According to PBEsol, GdY₂Ag₃In₃ in No. 38 has a mean atomic volume of 22.6 Å³ per atom.
When SbOCl (monoclinic, P21/c) is measured, the formation enthalpy is -1.31 eV/atom (298 K). According to SevenNet-l3i5 (machine-learned potential), SbOCl (antimony(III) oxychloride) in No. 129 (remark: doubtful: it relaxed to a cell whose proportions differ from the given one's by over 8%) has a formation enthalpy of -1.15 eV/atom.
At the PET-OMat-S (machine-learned potential) level, Co₄Fe₅Ni in No. 10 shows a formation enthalpy of -0.03 eV/atom.
According to r²SCAN, Na₂BeGeP₂ in No. 156 has a mean atomic volume of 19.6 Å³ per atom.
At the PET-OMAD-S (machine-learned potential) level, HfZr₂Ag₃ in No. 139 shows an elastic stiffness coefficient c44 of 63.61 GPa, a νH of 0.363, a polycrystalline longitudinal sound velocity of 3.897 km/s, a vt (polycrystal) of 1.807 km/s and a Debye temperature from elastic wave velocities of 227.6 K.
In the lab, Ne (solid, Fm-3m) shows a density of 1.51 g/cm³ (solid). At the HSE06+D3 level, Ne (neon) in No. 229 (remark: doubtful: two programs disagree under rVV10) shows a cell parameter a of 3.310 Å, a calculated density of 1.849 g cm⁻³, a mean NN distance of 2.866 Å, a minimum first-shell coordination distance d_min of Ne of 2.866 Å and a longest center-to-vertex distance in the Ne coordination polyhedron of 2.866 Å.
According to PBEsol, Sr₄TeSe₃ in No. 74 has an energy difference ΔE with respect to the P4/mmm ordered configuration of -1.423 meV atom⁻¹ and a harmonic average of the effective mass of holes over crystal directions of 0.384 mₑ.
At the HSE06 level, Mg₂Hg₂ZnS₅ in No. 160 shows a calculated density of 4.789 g cm⁻³, a mean NN distance of 2.454 Å, a cell parameter a of 4.045 Å, a c of 49.58 Å and an average distance from the S site to its 4 nearest neighbors of 2.480 Å.